Crystal; Space group; Theory; Formation energy [eV per atom]
chromium manganese phosphide Cr11MnP6; No. 44; GGA-PBE; -0.4